DFT results

Formula	Space group	System	Method	Remark	Result
2H-Se$_{2}$W	P6$_{3}$/mmc	O-P pair (O$_{Se}$–P$_{Se}$), 2H polytype, at the measured lattice, charge -1, atom: P with 3 W at 2.44 Å and 1 O at 2.81 Å, part of the defect	PBEsol ΔSCF on r2SCAN geometries	such values missed their lab check, which had only other elements	P 2p core-level shift with respect to P_Se in the -1 charge state 0.04 eV
a-GaZnO (Ga:Zn = 2:1)	-	nearest metal to an H on metal at an O vacancy holding one H (charge -1; with two electrons trapped on metals)	r2SCAN ΔSCF	not checked against measurements; a learned potential made the glass; most sites are probably less stable than at charge +1	dispersion (1 s.d.) of gallium 2p core-level shifts among the 4 such sites occupied by gallium 0.40 eV
bare C54-TiSi2(001)	-	surface Ti atom (bonded to 7 Si, and to F of the adsorbate; level with the adsorbate-free surface's top heavy atom) beside intact adsorbed SiF4, coverage 0.64 per nm²	RPBE ΔSCF on r2SCAN+rVV10 geometries	its lab check passed, but had no case like this; the thin slab distorts; the surface is metastable, as it has a lower form; a bond of the surface opens	Ti 2p3/2 binding energy shift relative to the substrate peak 0.72 eV
decomposition of chemisorbed or physisorbed AlCl3 to surface-bound AlCl2 and Cl on Al/Sc-terminated Al3Sc(111)	-	-	rev-vdW-DF2	this method missed its lab check	activation energy from the adsorbed reactant 0.08 eV; E$_{a}$,app (from the gas-phase reactant) -1.72 eV
polar o-phase Hf$_{0.5}$Zr$_{0.5}$O$_{2}$ (Pca2_1) doped with Ca on 3.12% of cation sites, with 1.56% of the O sites vacant for charge compensation and a further 3.12% vacant uncompensated	-	stress-free, one Zr$_{16}$Hf$_{15}$CaO$_{61}$ SQS, monodomain, 1 = long axis, 3 = polarization direction with fluorite as the nonpolar reference	r2SCAN+rVV10	-	e33^clamped-ion 0.59 C/m2; ionic contribution to the piezoelectric coefficient e33 -1.81 C/m2; clamped-ion C33 424 GPa
amorphous In-Ga-Zn oxide (In:Ga:Zn = 1:1:2)	-	Ga atom (bonded to 4 O; 3.88 Å from the defect) at interstitial H (charge +1; as a hydroxyl; nearest metals In at 2.5 Å, Zn at 2.5 Å, Zn at 2.5 Å, Ga at 2.9 Å and In at 3.2 Å)	DFT-r2SCAN	not checked against measurements; a learned potential made the glass; without the cell's charged background, about 0.2 eV higher per unit of positive charge; with the core hole its sign may differ	initial-state gallium 1s core-electron binding energy minus its mean value in the film without defects 0.08 eV; initial-state chemical shift of the Ga 1s XPS binding energy from the same atom's defect-free value 0.04 eV
MoO$_{2}$Br$_{2}$(ads) → MoOBr$_{2}$(ads) + O(ads) on the Mo(321) surface	-	-	optB88-vdW//rev-vdW-DF2	the same calculation in rev-vdW-DF2 missed its lab check; it probably has a faster way to split; further bonds break past the saddle	activation energy from the adsorbed reactant 0.22 eV; E$_{a}$,app (from the gas-phase reactant) -6.16 eV
the reactant complex of the gas-phase protolysis WF6 + N2H4 → W(NH2NH)F5 + HF	-	singlet	ωB97X-D3(BJ)	-	entropy relative to the separated reactants at 298 K and 1 bar -160.1 J/(mol K); overall charge on the first reactant's atoms by Hirshfeld (stockholder) partitioning -0.30 e
bare amorphous InGaZnO4	-	Al atom (bonded to 3 C, and to O of the surface) of intact adsorbed AlEt3, coverage 0.86 per nm²	r2SCAN on r2SCAN+rVV10 geometries	one small patch, and a learned potential made the glass; at best metastable, as a reacted form is lower	Bader atomic charge q(Al) in the electronic ground state 2.31 e; Bader charge on Al in the core-hole state, including the charge of the hole 2.36 e; Bader electron gain ΔN of the adsorbate in response to core ionization (overestimates the transferred charge) 0.24
slab model of the tetragonal ZrO$_{2}$ (001) surface (P42/nmc, free-standing, 8 cation layers)	-	indexing cell: 3.6 × 3.6 × 5.2 Å, adsorbates: none	LDA on r2SCAN+rVV10 geometries	not checked against measurements	surface energy (mean of both faces) 1.7 J m⁻²; energy difference E − E$_{m}$ (m: bulk monoclinic P21/c phase) 390.3 meV per cation; E$_{rel}$ of the parent crystal (reference: bulk monoclinic P21/c) 54.7 meV per cation; magnitude of the vacuum potential step across the slab 0.00 eV
hexagonal OZn	P6$_{3}$mc	(0001) Shockley partial with b = 1/3⟨1-100⟩ and 90° character, Burgers vector b = 1/3⟨1-100⟩, dislocation line ∥ ⟨11-20⟩, glide plane (0001), most stable core found, periodic dipole array, core–core distance 15 Å	HSE06 on r2SCAN geometries	not checked against measurements; the cell has little or no gap, so it may not be converged; a split core, whose energy depends on the cell; an electronic state is unsure	total energy per unit length of dislocation line, E$_{core}$ + E$_{el}$ + E$_{SF}$, O/Zn core average 0.802 eV/Å
a-Si$_{3}$N$_{4}$ with 4.3 NH$_{2}$/nm² and 4.3 NH/nm²	-	reaction N-H* + Hf(OiPr)4 → N-Hf(OiPr)3* + iPrOH (Hf(OiPr)4 = tetraisopropoxohafnium) at a full inhibitor layer of acetic acid (bound by AcOH + NH2* → C2H3O2* + NH3; 4.3 per nm²), less one molecule per cell,, A = 1.16 nm², P = 10 Pa	transition-state theory on optB88-vdW//r2SCAN+rVV10	not checked against measurements; crowded by its periodic images; its edge-sharing tetrahedra may be unusually reactive; one patch of a glass that a learned potential made; the slab has a lower form; with estimated vibrations	log10 of the net rate per site in s⁻¹ at 150 °C, for this reaction in the absence of competing ones -0.5; log10 of the net rate per site in s⁻¹ at 250 °C, for this reaction in the absence of competing ones -1.3; log10 of the net rate per site in s⁻¹ at 350 °C, for this reaction in the absence of competing ones -2.1